Computed values

At the r2SCAN level, the (101)[010] symmetric tilt grain boundary in θ-CuAl2 (remark: not checked against measurements; a lower structure may exist) shows a work of separation from the relaxed surface energies of the pristine crystal of 2.22 J/m2.
According to r²SCAN + Boltzmann transport with a constant relaxation time, As$_{2}$LaRu$_{2}$ (No. 139) (crystal structure from r2SCAN) (remark: this method missed its lab check on Hall coefficients for a constant mean free path; so anisotropic that a polycrystal's value can lie far from the mean) has a normal Hall coefficient at 295 K (low field along a, negative for n-type conduction) of 2.30 ×10⁻¹⁰ m³/C, a low-field ordinary Hall coeff. (295 K, B ∥ c, n-type negative) of -4.96 ×10⁻¹⁰ m³/C and an orientation-averaged normal Hall coefficient at 295 K (low field, negative for n-type conduction) of -0.120 ×10⁻¹⁰ m³/C.
According to B2GP-PLYP-D3(BJ)//ωB97X-D3(BJ), ion-pair production in the gas phase (e + GeClBr → GeBr⁺ + Cl⁻ + e) (remark: not checked against measurements) has a reaction threshold energy from thermochemistry at 0 K of 7.74 eV.
According to scalar-relativistic LDA, an isolated neutral Mo–Ba atom pair (state: lowest found, energy reference: free atoms) (remark: not checked against measurements) has a pair potential V(r) at r = 2.4 Å of -1.315 eV and a pair potential V(r) at r = 2.6 Å of -1.375 eV.
At the B2GP-PLYP-D3(BJ)//ωB97X-D3(BJ) level, the gas-phase dissociative ionization e⁻ + IrH2Cl → IrH2⁺ + Cl + 2 e⁻ (remark: not checked against measurements) shows a reaction threshold energy from thermochemistry at 0 K of 12.21 eV.
According to a collision-limit estimate on ωB97M-V//PBE0-D3(BJ), the gas-phase reaction Hf(NH2)(NMe2)3 → Hf(NMe2)3 + NH2 (remark: not checked against measurements) has a log10(k∞,max/s⁻¹) at 200 °C of -32.1, a log10(k∞,max/s⁻¹) at 300 °C of -23.4 and a log10(k∞,max/s⁻¹) at 400 °C of -17.4.
At the LDA level, Si-doped monoclinic HfO$_{2}$ (space group P21/c), 6.25% of cation sites, with the dopants filling adjacent cation planes one after another normal to the b axis of the polar phase (fully relaxed Hf$_{30}$Si$_{2}$O$_{64}$ supercell) shows a direction-averaged clamped-strain static permittivity of 17.0, a lowest principal static κ at fixed strain of 14.3, an intermediate principal static dielectric constant (strain-clamped) of 17.3 and a largest principal static ε$_{r}$ at constant strain of 19.5.
At the rev-vdW-DF2 level, the splitting of surface-bound SiCl$_{3}$OC(CH$_{3}$)(CHC(CH$_{3}$)(O)) into surface-bound acac and SiCl$_{3}$ fragments on the RuSi(110) slab (structure type CsCl) terminated by Ru and Si (acac: acetylacetonate) (remark: not checked against measurements; a lower, chelated state may have been missed) shows a reaction energy for separately adsorbed reactants and products of -0.67 eV.
At the optB88-vdW//rev-vdW-DF2 level, the step in which adsorbed Ru(CH3)Cl3 and adsorbed H react to give adsorbed RuCl3 and adsorbed CH4 on Ru(0001) (remark: this method puts whole depositions too far uphill) shows a reaction energy for separately adsorbed reactants and products of 0.41 eV.
At the binary-encounter-Bethe (BEB) theory on Hartree-Fock orbitals with an ωB97M-V threshold level, gaseous CClBr (name: bromochloromethylene) (remark: not checked against measurements) shows a total electron impact ionisation cross-section at 10 eV of 0.0311 Å², a total electron impact ionisation cross-section at 12 eV of 0.336 Å², a total electron impact ionisation cross-section at 15 eV of 1.36 Å², a total electron impact ionisation cross-section at 20 eV of 3.45 Å², a total electron impact ionisation cross-section at 30 eV of 6.20 Å² and a total electron impact ionisation cross-section at 50 eV of 8.33 Å².
According to HSE06, interstitial Ti in BN (F-43m) (remark: a lower state may be missing; less sure for a partly filled d or f shell; the host's gap may be too narrow; this method missed its lab check) has a transition level (+3/+4) above E$_{v}$ of 0.62 eV, a transition level (+3/+4) below E$_{c}$ of 5.17 eV, a triple donor level (+2/+3) above E$_{v}$ of 1.46 eV and a triple donor level (+2/+3) below E$_{c}$ of 4.33 eV.
According to ωB97M-V/SMD//B3LYP-D4, the neutral hydrolysis of the Si(OH)$_{2}$-Si backbond in water on an edge of the H-capped Si10 cage model of Si(100) (extra explicit H2O: 3, medium: pure water, mechanism: direct with no adduct) (remark: this method missed its lab check) has an activation free energy at 25 °C (largest rise from the reactants or any earlier minimum) of 66.1 kJ mol⁻¹ and a common logarithm of the transition-state theory (TST) rate per bond per second in pure water at 25 °C of 1.2.
According to HSE06 (partly with r²SCAN force constants) + T-matrix and Boltzmann transport, Mg substituting for Al (Mg$_\text{Al}$) in aluminum nitride (defect charge -1, concentration 1e20 cm⁻³, carrier-phonon scattering not included) (remark: the same calculation in r2SCAN missed its lab check on dopants that give free carriers; the defect's scattering is probably a little low) has a mean phonon scattering rate at 2 THz due solely to defect-induced IFC changes of 0.079 ns⁻¹, a mean phonon scattering rate at 3 THz due solely to defect-induced IFC changes of 0.42 ns⁻¹, a mean phonon scattering rate at 4 THz due solely to defect-induced IFC changes of 1.5 ns⁻¹, a mean phonon scattering rate at 6 THz due solely to defect-induced IFC changes of 20 ns⁻¹, a mean phonon scattering rate at 8 THz due solely to defect-induced IFC changes of 47 ns⁻¹ and a mean phonon scattering rate at 12 THz due solely to defect-induced IFC changes of 34 ns⁻¹.
According to LDA, antipolar orthorhombic (Pbca) ZrO$_{2}$ with Sc on 6.25% of cation sites, compensating vacancies on 1.56% and uncompensated vacancies on 1.56% of O sites (relaxed lattice parameters and positions (zero stress), one Zr$_{30}$Sc$_{2}$O$_{62}$ SQS, no configurational averaging) (remark: not checked against measurements) has a minimum pseudocubic lattice parameter of 4.984 Å, a length of the middle pseudocubic axis of 5.032 Å and a longest pseudocubic axis of 5.196 Å.
According to PBEsol ΔSCF on r²SCAN+rVV10 geometries, a C atom (in C4H8O; bonded to 2 H and 2 C; one of 2 alike) of reacted butanal (inserted into a surface Si-Si bond) on Cl/Si(100)-(2×1) (1 ML, one Cl per dimer atom) (θ = 0.85 nm⁻²) (remark: not checked against measurements; other products may be lower) has a core-level C 1s binding-energy shift (relative to C bonded to 2 H and 2 C in gaseous butanal, 1.52 and 1.52 Å from its heavy neighbours) of -1.18 eV.
At the LAK on r²SCAN geometries level, an H atom (neighbours Ga at 1.73 Å (which has 3 O), Zn at 1.84 Å (3 O); nearest O at 2.63 and 2.65 Å) at an O vacancy holding one H (charge 0; as H on metal; the missing O was bonded to 2 Ga and 2 Zn; nearest metals Ga at 1.6 Å, Ga at 1.7 Å, Zn at 2.1 Å, Zn at 2.4 Å and Zn at 2.9 Å) in amorphous gallium-zinc oxide (1:1 Ga:Zn) (remark: a learned potential made the glass; this form is never the stable one in HSE06) shows an integrated s spin density within the atom's PAW sphere of 0.064 electrons.
At the RPBE//rev-vdW-DF2 level, NH$_{3}$(ads) → NH$_{2}$(ads) + H(ads) on acetylacetonate-covered Ir(111) (3.1 ligands/nm²) (1.61 nm² cell, acac: acetylacetonate) (remark: the layer has a lower arrangement that the search missed; the layer rearranges into a lower form than its reference; the search may have missed a lower arrangement of the layer) shows a transition-state energy referenced to the vapour-phase reactant of 1.47 eV.
At the ωB97X-D3(BJ) level, the gas-phase Ta(CH$_{3}$)$_{3}$Cl$_{2}$···Si$_{2}$H$_{6}$ adduct formed prior to ligand exchange to TaH(CH$_{3}$)$_{2}$Cl$_{2}$ and CH$_{3}$SiH$_{2}$SiH$_{3}$ (singlet spin state) shows a Ta–C separation for the bond that undergoes scission in the reaction of 2.14 Å, a Mayer bond order of the Ta–C bond broken in the reaction of 1.10, a Si–H separation for the bond that undergoes scission in the reaction of 1.49 Å, a Mayer bond order of the Si–H bond broken in the reaction of 0.91, a d(Ta–H) for the bond formed by the reaction of 3.16 Å and a MBO of the Ta–H bond that forms in the reaction of 0.04.
According to PBEsol ΔSCF on r²SCAN+rVV10 geometries, a C atom (bonded to H and 2 C; one of 4 alike) of intact adsorbed MgCp2 on clean (110)-oriented NiAl surface (θ = 1.08 nm⁻²) (remark: not checked against measurements; partly dissociated, with a bond stretched by over 18%) has a core-level C 1s binding-energy shift (relative to C bonded to H, 2 C and Mg in gaseous MgCp2, after adding the adsorbate-free surface's work function) of -1.28 eV.
At the rev-vdW-DF2 level, the surface reaction H$_{2}$(ads) + Br(ads) → HBr(ads) + H(ads) on Mo(110) bearing 6.2 preadsorbed Br per nm² (in-plane cell area 1.12 nm²) (remark: not checked against measurements) shows a reaction energy for separately adsorbed reactants and products of 1.27 eV.
At the ωB97M-V//ωB97X-D3(BJ) level, gaseous SiF(OEt) (name: ethoxofluorosilicon) (remark: the ion is at best metastable) shows a Si 3p AO contribution to the excess-electron MO (optimized anion) of 84 %, a F 2p AO contribution to the excess-electron MO (optimized anion) of 4 %, an added-electron orbital character not attributable to occupied free-atom shells (geometry-optimized anion) of 7 % and a r.m.s. radius of the attached electron's orbital in the geometry-optimised anion of 2.4 Å.
According to B2GP-PLYP-D3(BJ)//ωB97X-D3(BJ), gaseous Ni(CO)(CNMe) (name: carbonyl(methyl isocyanide)nickel) (remark: not checked against measurements; the double hybrid and the other functionals disagree) has a vertical ionization energy of 7.92 eV and an adiabatic IE of 7.84 eV.
According to transition-state theory on optB88-vdW//r²SCAN+rVV10 (no better than guessing on published processes), the initial uptake of tetrakis(dimethylamido)hafnium after the inhibitor 1,3-diisopropylimidazol-2-ylidene (100 Pa; a full layer wherever it stays) on bare W(110) versus amorphous Si3N4 with 4.3 NH2 and 4.3 NH per nm² (precursor at 10 Pa) (remark: r2SCAN+rVV10 missed its lab check on sticking probabilities; first steps on ideal surfaces, not a film's selectivity; one patch of a glass that a learned potential made; the slab has a lower form; this approach missed its lab check on selectivity; uptake on W(110) may be too high) has a log10 of the W(110)/Si$_{3}$N$_{4}$ uptake rate ratio at 150 °C of -3.0, a log10 of the W(110)/Si$_{3}$N$_{4}$ uptake rate ratio at 250 °C of -2.8 and a log10 of the W(110)/Si$_{3}$N$_{4}$ uptake rate ratio at 350 °C of -2.4.
At the r2SCAN level, an O atom (bonded to 3 Ga at 1.83 to 1.91 Å) in Ga$_{2}$O$_{3}$ in the amorphous phase (melt-quench model no. 1, without defects) (remark: such values missed their lab check; a learned potential made the glass) shows a ¹⁷O NMR quadrupolar coupling parameter C_Q of 6.04 MHz and an EFG asymmetry parameter η of 0.21.
According to rev-vdW-DF2, the reaction SiH3N(CH3)2* → N(CH3)2* + SiH3* on Si/Ti-terminated C54-TiSi2(131) (axes a < b < c) (remark: not checked against measurements) has a reaction energy for separately adsorbed reactants and products of -0.54 eV.
According to ωB97M-V//ωB97X-D3(BJ), the gas-phase dissociative ionization e⁻ + Sn(O)Me → SnMe + O⁺ + 2 e⁻ (remark: not checked against measurements) has a reaction threshold energy from thermochemistry at 0 K of 17.40 eV.
According to B2GP-PLYP-D3(BJ)//ωB97X-D3(BJ), the gas-phase ion-pair formation e⁻ + Sn(NMe2)2 → Sn(NMe2)⁺ + NMe2⁻ + e⁻ (remark: not checked against measurements) has a reaction threshold energy from thermochemistry at 0 K of 8.35 eV.
According to HSE06 on r²SCAN+rVV10 geometries, zinc blende Al0.75Sc0.25N with Y on 12.5% of the cation sites (stress-free, one quasi-random Al30Sc12Y6N48 cell) (remark: this method missed its lab check) has a calculated band gap (counting any defect levels) of 3.72 eV.
At the r²SCAN+rVV10 level, an unsupported 2-cation-layer ZrO$_{2}$ (001) slab cleaved from the tetragonal P42/nmc phase (reference cell for hkl: 3.6 × 3.6 × 5.2 Å, adsorbate loading per face: 2 H$_{2}$O per 26 Å²) (remark: not checked against measurements; the film left that phase as it relaxed, and what it became depends on the search) shows an average net cation charge from Bader analysis in cation layer 1 from the surface, mean of both surfaces of 2.71 e.
At the r2SCAN level, a Ga atom (bonded to 4 O; 3.92 Å from the defect) at interstitial H (charge -1; as H on metal; nearest metals Zn at 1.7 Å, In at 2.2 Å, In at 2.2 Å, Ga at 2.9 Å and In at 3.3 Å) in amorphous InGaZnO4 of low density (4.75 g/cm³) (remark: not checked against measurements; a learned potential made the glass; usually not the lowest form at this charge; includes a lasting rearrangement of the glass; without the cell's charged background, about 0.2 eV higher per unit of positive charge; with the core hole its sign may differ) shows an initial-state ΔBE(Ga 1s) vs. the Ga mean in the defect-free film of -0.39 eV and an initial-state chemical shift of the Ga 1s XPS binding energy from the same atom's defect-free value of -0.03 eV.
According to PBEsol on r²SCAN+rVV10 geometries, rutile TiO$_{2}$ codoped with 1 Ca_Ti and 2 Ta_Ti per 16 f.u. (lowest-energy configuration in the search, zero-stress geometry, symmetry P1, a ≤ b along the parent rutile axes) (remark: not checked against measurements; the rutile cell can't hold a distortion that may lower it) has an average a-axis dynamical effective charge of tantalum of 7.55 e, a bb component of the Born effective charge tensor averaged over Ta sites of 7.75 e, a Born effective charge along c averaged over all Ta ions of 8.32 e, an average a-axis dynamical effective charge of oxygen of -3.00 e, a bb component of the Born effective charge tensor averaged over O sites of -3.00 e and a Born effective charge along c averaged over all O ions of -3.58 e.
According to ωB97M-V without VV10//ωB97X-D3(BJ), gaseous TeCl4 (name: tellurium tetrachloride) (remark: not checked against measurements) has a mean static electronic polarisability of 15.5 Å3.